Compound	Space group	System	Theory	Remark	Result
AlN(101̄0) with all top-layer Al and N atoms singly terminated by NH₂ and H, respectively	-	etch step *Al + *NH2 + HCl(g) → *Al-Cl + NH3(g) (HCl turning NH2 into NH3; once the site has reacted with 1 HCl), 0.93 nm² cell	r2SCAN+rVV10	includes the relief of any strain from the step before	slab HOMO energy vs. vacuum after reaction, with any gas-phase product removed -5.57 eV; slab LUMO energy vs. vacuum after reaction, with any gas-phase product removed -1.81 eV; Δμ⊥ per cell (outward positive, post-step minus pre-step surface, any gas product gone) -0.07 e Å
hydroxylated monoclinic ZrO2(-111), with 4.5 bridging OH per nm²	-	surface Zr atom (bonded to 6 O and H; 1.6 Å below the adsorbate-free surface's top heavy atom; one of 2 alike) beside intact adsorbed SiH4, coverage 0.75 per nm²	HSE06 ΔSCF on r2SCAN+rVV10 geometries	its lab check passed, but had no case like this; its calibration, in a metal, may not carry over; a bond of the surface opens; less sure for a transition metal in a compound	Zr 3d5/2 BE (vs. E_vac of the adsorbate-free surface, one-point calibration to experiment) 186.07 eV
wurtzite-type ZnO containing Al at 12.5% of cation sites and charge-balancing cation vacancies at 6.25% of cation sites	-	stress-free, one quasi-random Zn39Al6O48 cell, uniform polarization reversal through the layered hexagonal structure	r²SCAN	the same calculation in r2SCAN+rVV10 missed its lab check; real films switch at far lower fields	homogeneous-switching coercive field from the path's steepest slope, forward 16.2 MV/cm; intrinsic switching field from the maximum slope of the energy path, backward 14.5 MV/cm
zinc-blende BP	F-43m	Ta on B's site, charge +2, Ta relaxed off the site	r2SCAN + T-matrix	not checked against measurements	lowest phonon scattering resonance frequency (sharp or broad) from phase-shift analysis 3.0 THz
H-terminated Si(100)-(2×1) (one H per dimer atom)	-	C atom (in C13H17HfO; bonded to H, 2 C and Hf; one of 8 alike) of the adsorbed product of the step Si-H* + Hf(MeCp)2Me(OMe) → Si-Hf(MeCp)2(OMe)* + CH4, coverage 0.85 per nm²	HSE06 ΔSCF on r2SCAN+rVV10 geometries	not checked against measurements; the product may have lower forms	core-level C 1s binding-energy shift (relative to C bonded to H, 2 C and Hf in gaseous Hf(MeCp)2Me(OMe), a mean over 4 such atoms) -0.25 eV
Ti₂N	P4₂/mnm, tetragonal	Sb diffusion by exchange with a vacancy, on Ti's site, paired with a vacancy of Ti, rich limits set by the pure elements or spontaneous vacancies, ignoring other compounds	RPBE on r2SCAN geometries	the same calculation in r2SCAN missed its lab check; may not be converged with the cell's size; diffusion in real samples may be far faster	Q with thermal equilibrium vacancies (Ti-rich limit) 3.85 eV; Q with thermal equilibrium vacancies (N-rich limit) 2.08 eV
the aqueous cleavage of the In-As bond of In(OH)2(H2O)-AsH2 (a cluster model of InAs) by HF	-	no further explicit waters, etchant at 1 mol/L, a second alternative to the lowest path found, a path on which the metal first binds the new group	r2SCAN-D4/SMD//B3LYP-D4	this method missed its lab check; the metal has fewer neighbors than in many solids, so may react far more easily than its film; the metal may hold too few waters; ωB97M-V's barriers on metals are below measured ones	effective activation Gibbs energy at 25 °C (maximum rise above the lowest preceding minimum, reactants included) 120.5 kJ mol⁻¹
MoHCp(CO)3 adsorbed on Mo(110) precovered with 1.7 (Cp) per nm²	-	1.75 nm² cell	rev-vdW-DF2	an adsorbed state may be short-lived; it may split as it lands	maximum C-O bond length within the adsorbate 1.36 Å; intramolecular Mo–H bond length of the adsorbed species 1.94 Å